Simulation summary

With DFT-PBEsol, we obtain for Al<sub>4</sub>N<sub>3</sub>P (Cm) (remark: doubtful: the gap is so narrow that the bands may be inverted) a hole mass (harmonic mean over directions) of 0.387 m_e. Calculations on AgH<sub>4</sub>WNSe<sub>4</sub> (I-4) (on the lattice of AgH4WNS4) with HSE06+D3 yield a computed band gap of 1.84 eV.